Simulation summary

Calculations on LiHf4Cu2Si4P2Se2Cl (space group I4/mmm) with r2SCAN+rVV10 yield a net spin moment of 0.00 Bohr magnetons per atom.

Calculations on Nb17Hf16Ge15 (space group Cm) with DFT-r2SCAN yield a net spin moment of 0.00 Bohr magnetons per atom.

With r2SCAN+U, we obtain for FeRb2Si3O9 (space group P-1) (remark: the magnetic order is undecided) a net spin moment of 0.27 Bohr magnetons per atom.

Calculations on NbKO2 (space group P63/mmc) with r2SCAN+rVV10 yield a net spin moment of 0.00 Bohr magnetons per atom.

Calculations on Sn2CaCl6 (space group P42/mnm) with r2SCAN+rVV10 yield a net spin moment of 0.00 Bohr magnetons per atom.

With DFT-r2SCAN, we obtain for Sc8C5 (space group C2/m) a net spin moment of 0.00 Bohr magnetons per atom.

Calculations on CaO2 (space group P42/mnm) with DFT-r2SCAN yield a net spin moment of 0.00 Bohr magnetons per atom.

With DFT-r2SCAN, we obtain for Th8Zn5Ga3Si10 (space group Amm2) a net spin moment of 0.00 Bohr magnetons per atom.

Calculations on Pd3Li2B (space group P4332) with DFT-r2SCAN yield a net spin moment of 0.00 Bohr magnetons per atom.

With DFT-r2SCAN, we obtain for Rh2HgS4 (space group P-3m1) a net spin moment of 0.00 Bohr magnetons per atom.

With r2SCAN+rVV10, we obtain for W4VMnSe12 (space group P-6) a net spin moment of 0.00 Bohr magnetons per atom.

Calculations on Ba2AgInTe4 (space group I-42m) with r2SCAN+rVV10 yield a net spin moment of 0.00 Bohr magnetons per atom.